r2SCAN+rVV10 run on SnCsSeS2 (P-1) finished: field gradient Vzz (Cs) = 5.35 ×10²¹ V/m², field gradient's asymmetry (Cs) = 0.12, quadrupole coupling size (Cs) = 0.444 MHz, highest NQR line (Cs) = 0.095 MHz, field gradient Vzz (Sn) = -6.89 ×10²¹ V/m², field gradient's asymmetry (Sn) = 0.50
r2SCAN+U run on MoCs4F7 (C2/m) finished: field gradient Vzz (Mo) = 10.9 ×10²¹ V/m², field gradient's asymmetry (Mo) = 0.13, quadrupole coupling size (Mo) = 5.77 MHz, highest NQR line (Mo) = 1.73 MHz
r2SCAN run on Au3Mg9Y (C2/m) finished: field gradient Vzz (Y) = -2.40 ×10²¹ V/m², field gradient's asymmetry (Y) = 0.19
r2SCAN run on Ga2AuSrGe (Imm2) finished: field gradient Vzz (Sr) = 3.10 ×10²¹ V/m², field gradient's asymmetry (Sr) = 0.01, quadrupole coupling size (Sr) = 22.8 MHz, highest NQR line (Sr) = 3.81 MHz, field gradient Vzz (Ge) = -7.37 ×10²¹ V/m², field gradient's asymmetry (Ge) = 0.14